{"compound": "clean Mo(110) surface", "system": "MoO2Cl2 adsorbed on a full inhibitor layer of trimethoxy(phenyl)silane (bound by SiPh(OMe)3 → SiC9H13O3* + ½ H2; 1.3 per nm²), less one molecule per cell,, surface cell area 1.54 nm²", "method": "transition-state theory on r2SCAN+rVV10", "remark": "not checked against measurements; with estimated vibrations", "Arrhenius activation energy E_a,des for desorption of the intact molecule, T = 400 °C [eV]": 5.37, "log10 of the pre-exponential factor for molecular desorption in s⁻¹ at 400 °C": 18.2, "log10 of the first-order rate constant for molecular desorption in s⁻¹ at 250 °C": -33.6, "log10 of the first-order rate constant for molecular desorption in s⁻¹ at 400 °C": -22.0, "log10 of the first-order rate constant for molecular desorption in s⁻¹ at 550 °C": -14.7}
{"compound": "reaction BCl(NH₂)(g) + e⁻ → B(NH₂)⁺(g) + Cl(g) + 2e⁻", "method": "r2SCAN-D4//ωB97X-D3(BJ)", "remark": "not checked against measurements", "thermodynamic threshold (T = 0 K) [eV]": 12.78}
{"compound": "amorphous In-Ga-Zn oxide (In:Ga:Zn = 5:1:6)", "system": "O atom (neighbours Zn at 2.03 Å (which has 4 O), Zn at 2.08 Å (4 O), In at 2.25 Å (5 O), In at 2.26 Å (6 O); 2.56 Å from the defect) at interstitial H (charge 0; as H on metal; nearest metals Zn at 1.7 Å, Zn at 2.0 Å, Zn at 2.5 Å, In at 2.6 Å and Zn at 3.0 Å)", "method": "HSE06 on r2SCAN geometries", "remark": "a learned potential made the glass; the structure isn't a minimum in HSE06; this form is never the stable one in HSE06", "A_iso(¹⁷O) [MHz]": -22.0, "¹⁷O hyperfine coupling A_xx (smallest-magnitude principal value) [MHz]": -8.1, "intermediate-magnitude principal value of the ¹⁷O hyperfine tensor [MHz]": -8.5, "principal ¹⁷O hyperfine coupling constant of largest magnitude [MHz]": -49.3}
{"compound": "Cu self-diffusion along the coherent interface of Cu(111) with two sheets of h-BN", "system": "1:1 surface unit cells, twist angle 0°, in-plane strain in BN of 0.7% and 0.7%", "method": "RPBE+D4", "remark": "the same calculation in r2SCAN missed its lab check; an idealized interface", "[1̄01] diffusion activation energy, migration plus any defect formation [eV]": 1.65, "[12̄1] diffusion activation energy, migration plus any defect formation [eV]": 1.65, "activation energy in the easiest direction minus the bulk value [eV]": -0.87}
{"compound": "amorphous HfO2 with 6.7 OH per nm²", "system": "bis(cyclopentadienyl)dimethylhafnium adsorbed on a full inhibitor layer of acetic acid (bound by AcOH + OH* → C2H3O2* + H2O; 6.7 per nm²), less one molecule per cell,, 1.19 nm² cell, gas at 10 Pa", "method": "transition-state theory on HSE06-D3(BJ)//r2SCAN+rVV10", "remark": "not checked against measurements; one patch of a glass that a learned potential made; with estimated vibrations", "base-10 logarithm of the equilibrium fractional coverage of the intact adsorbate at 250 °C, without reactions": -7.4}
{"compound": "Ti on Ta's site in amorphous Ta50C25N25", "system": "mean over sites", "method": "PBEsol on r2SCAN geometries", "remark": "not checked against measurements; a learned potential made the glass; sites were chosen for an easy hop of the host's atom", "solute–vacancy binding energy for an adjacent Ta vacancy (positive = attraction) [eV]": -0.14, "vacancy exchange barrier with a neighboring Ta vacancy [eV]": 0.83, "ΔE_a vs Ta self-diffusion, vacancy hop (barrier difference − binding) [eV]": -0.35}
{"compound": "Σ7 (0001) twist grain boundary in hcp Re", "method": "GGA-PBEsol", "remark": "not checked against measurements; the work of separation may be too high; may not be converged", "work of separation of the interface [J m-2]": 5.01}
{"compound": "amorphous InGaZnO₄ quenched at 3 K/ps", "system": "Zn atom (bonded to 4 O at 1.85 to 2.09 Å), pristine structure from quench run 5", "method": "r²SCAN", "remark": "such values missed their lab check; a learned potential made the glass", "⁶⁷Zn quadrupole coupling constant (C_Q) [MHz]": 26.4, "asymmetry parameter η of the electric field gradient tensor": 0.58}